Computed values

The boron–oxygen complex (BC–OC) in diamond (carbon) (charge -2, C1 symmetry, atom: the defect's B, with 1 O and 3 C as neighbours) was studied in r2SCAN, where its Einstein frequency along the stiffest axis (all other atoms fixed) equals 1026 1/cm, its Einstein wavenumber along the intermediate principal axis (all other atoms fixed) equals 980 1/cm and its lowest principal Einstein frequency of the atom with the rest of the lattice held fixed equals 955 1/cm.
Within RPBE ΔSCF on r²SCAN+rVV10 geometries, an N atom (bonded to 2 C and Zr) of intact adsorbed Zr(NEtMe)4 on bare Ru(0001) surface (coverage = 0.63/nm2) (remark: its lab check passed, but had no case like this; the hole is probably overscreened in this small cell; a charge-transfer final state, so the main line may lie higher) is found to have a N 1s core-level binding energy relative to EF (calibrated against one experimental peak) of 397.76 eV.